First-principles data

## Cu2CdSnTe4 in I-42m
r²SCAN50 results
remark: doubtful
computed widest band gap in the vicinity of the Fermi level: 2.803 eV

## Zn2CrAl3O8 in R-3m
PBEsol results
computed widest band gap in the vicinity of the Fermi level: 2.044 eV
computed occupied-unoccupied gap: 2.044 eV